First-principles data

Sn2CuNi (P2_1/m)
functional: PBEsol
density of states within about 0.2 eV of the Fermi level: 0.374 states/eV per atom

TeBr (P-1)
functional: PET-OMAD-S+D3(BJ) (machine-learned potential)
volume: 29.0 Å³ per atom

CaSrP4 (C2), pressurized to 3 GPa
functional: PBEsol
volume: 20.2 Å³ per atom

Rh2MgS4 (Fd-3m)
functional: DD-r2SCANH
calculated band gap: 1.81 eV